Calculated properties

compound  space group  method  Fermi-level band narrowing in r2SCAN-based single-shot GW [%]  G0W0 occupied bandwidth (r2SCAN starting point) [eV]  G0W0 quasiparticle weight at the Fermi level (r2SCAN starting point)
C49 HfSi2  Cmcm  G0W0 from r2SCAN  1  13.23  0.743